Calculated properties

According to r²SCAN+rVV10, an antiparallel bilayer of Bi2SeTe2 in AbCaB BaCbA stacking (sites labeled bottom to top, uppercase for anions and lowercase for cations) (remark: not checked against measurements) has an energy relative to AbCaB CbAcB stacking of 117.52 meV per unit cell and an interlayer spacing d (between the facing atomic planes) of 4.035 angstrom.